| crystal | system | theory | remark | result |
|---|---|---|---|---|
| thermal ALD of TiSi2 on Si-terminated C54-TiSi2(111) from Ti(N(CH3)2)3Cp, then Si3H8 | doses: 10 Pa for 2 s then 100 Pa for 10 s, with 5 s purges | a mean-field microkinetic model on r2SCAN+rVV10//rev-vdW-DF2 (worse than guessing on published processes) | this model missed its lab check; the model has no sink for the precursor's carbon, so any that stays limits growth; saturation is unsure, as dense layers rebuild the surface; no growth of TiSi2, with solid SiC favoured; that may be false, as this functional puts deposition too far uphill | net growth per cycle (GPC) of Si at 100 °C 0.00 atoms/nm²; net growth per cycle (GPC) of Ti at 100 °C 0.00 atoms/nm²; net growth per cycle (GPC) of Si at 200 °C 0.00 atoms/nm²; net growth per cycle (GPC) of Ti at 200 °C 0.00 atoms/nm²; net growth per cycle (GPC) of Si at 300 °C 0.00 atoms/nm²; net growth per cycle (GPC) of Ti at 300 °C 0.00 atoms/nm² |
| WBr5/SiH2I2 thermal ALD of WSi2 (WBr5 dosed first) on Si-terminated t-WSi2(112) (t = tetragonal) | doses: 10 Pa for 2 s then 100 Pa for 10 s, with 5 s purges | a mean-field microkinetic model on optB88-vdW//rev-vdW-DF2 (worse than guessing on published processes) | this model missed its lab check; growth from the precursor alone may be false; some by-products' volatility is assumed; saturation is unsure, as dense layers rebuild the surface; no growth of WSi2; that may be false, as this functional puts deposition too far uphill | net growth per cycle (GPC) of Si at 300 °C -0.28 atoms/nm²; net growth per cycle (GPC) of W at 300 °C -0.14 atoms/nm² |